We ran optB88-vdW//rev-vdW-DF2 on the reaction 5/13 Al3Ta(s) + AlH(CH3)2(g) → 7/13 Al4C3(s) + 5/13 TaC(s) + 7/2 H2(g) (remark: this method missed its lab check, putting depositions too far uphill) and found that its electronic energy of reaction is -0.63 eV, its reaction free energy at 200 °C with each gas at 1 bar is -2.07 eV, its reaction free energy at 300 °C with each gas at 1 bar is -2.26 eV and its reaction free energy at 400 °C with each gas at 1 bar is -2.46 eV.

We ran LAK on r2SCAN geometries on an O atom (bonded to 1 In, 2 Ga and 1 Zn; 3.18 Å from the defect) at interstitial H (charge -1; as a hydroxyl; nearest metals Ga at 2.4 Å, Zn at 2.8 Å, In at 2.9 Å, Ga at 3.0 Å and Ga at 3.2 Å) in amorphous InGaZnO4 of low density (5.24 g/cm³) (remark: such values missed their lab check; a learned potential made the glass; it may ionize in a larger cell; metals trap two of the electrons, and in HSE06 such forms are almost never as stable as charge +1; includes a lasting rearrangement of the glass) and found that its NQCC C_Q for ¹⁷O is -1.66 MHz.